Calculated properties

Task: estimate the transition-state theory on optB88-vdW//r2SCAN+rVV10 (no better than guessing on published processes) result for the initial uptake of (tert-butylimido)tris(dimethylamido)tantalum after the inhibitor aniline (100 Pa; a layer with a one-molecule gap in each cell wherever it stays) on bare W(110) surface versus an amorphous Si₃N₄ surface with 4.3 NH₂ per nm² and 4.3 NH per nm² (precursor at 10 Pa) (remark: r2SCAN+rVV10 missed its lab check on sticking probabilities; first steps on ideal surfaces, not a film's selectivity; one patch of a glass that a learned potential made; the slab has a lower form; this approach missed its lab check on selectivity; uptake on W(110) may be too high).
Answer: log10 of the uptake selectivity for W(110) over Si₃N₄ (ratio of rates) at 150 °C 0.0